Computed values

| compound | symmetry | system | theory | result | measured |
|---|---|---|---|---|---|
| Cd | R-3m | - | r²SCAN+D3(BJ) | density of states within about 0.2 eV of the Fermi level 0.278 states/eV per atom | - |
| SiTa | I-4m2 | same cell size and shape as SiGa | DFT-PBE | density of states within about 0.2 eV of the Fermi level 0.585 states/eV per atom | - |
| PbSn | I-4m2 | - | DFT-r2SCAN | density of states within about 0.2 eV of the Fermi level 0.534 states/eV per atom; mean Fermi velocity 12.20 10⁵ m/s | - |
| rock-salt titanium monocarbide | Fm-3m | at 2.5 gigapascals | DFT-r2SCAN | density of states within about 0.2 eV of the Fermi level 0.128 states/eV per atom; melting point 3315 K | TiC (fcc, Fm-3m) at ambient pressure: melting point 3160 °C |